Calculated properties

With ωB97M-V/SMD//B3LYP-D4, we obtain for Si–O bond cleavage in Si(OSiH3)F2-OSiH3 (SiO2 cluster model) by two HF molecules in aqueous solution (3 further explicit waters, etchant at 1 mol/L, its parts already together, associative path) (remark: this method missed its lab check; in ωB97M-V/SMD it lies below a neighboring minimum, so is no barrier from that side) a Gibbs energy of the second transition state relative to the separated reactants (2 H transfers, 25 °C) of 39.8 kJ/mol. With RPBE + Boltzmann transport, we obtain for 211 MAX phase Nb2AlC (remark: the same calculation in r2SCAN missed its lab check) a phonon-limited resistivity at 673 K (along a) of 33.9 μΩ cm, a phonon-limited resistivity at 673 K (along c) of 148 μΩ cm and a phonon-limited resistivity at 673 K (averaged over directions) of 45.7 μΩ cm.